We ran r2SCAN meta-GGA on an O atom (bonded to 3 In and 1 Ga; 2.60 Å from the defect) at interstitial H (charge -1; as H on metal; nearest metals Ga at 1.7 Å, Ga at 1.8 Å, Ga at 2.5 Å, In at 2.8 Å and Ga at 3.2 Å) in a-InGaZnO₄ (cooling rate 270 K/ps) (remark: not checked against measurements; a learned potential made the glass; usually not the lowest form at this charge; includes a lasting rearrangement of the glass; without the cell's charged background, about 0.2 eV higher per unit of positive charge; with the core hole its sign may differ) and found that its initial-state ΔBE(O 1s) vs. the O mean in the defect-free film is 0.45 eV and its initial-state O 1s core-level shift (CLS) from the same atom's binding energy in the pristine structure is 0.08 eV.